Computed values

Task: estimate the PBEsol (partly with r²SCAN force constants) + T-matrix and Boltzmann transport result for Sc on C's site in 4H-SiC (P63mc) (4H polytype, hexagonal (h) C site, charge +1, Sc relaxed off the site, like an interstitial beside a vacancy, no free-carrier scattering, 1e20 defects/cm³, averaged over directions) (remark: the same calculation in r2SCAN missed its lab check on dopants that give free carriers; the defect's scattering is probably a little low; from a small supercell, whose images affect the defect strongly).
Answer: lattice thermal conductivity at 300 K (free paths limited by boundaries to 20 nm) 19.9 W/(m K), lattice thermal conductivity at 300 K (free paths limited by boundaries to 100 nm) 37.6 W/(m K) and lattice thermal conductivity at 300 K (free paths limited by boundaries to 1000 nm) 71.2 W/(m K)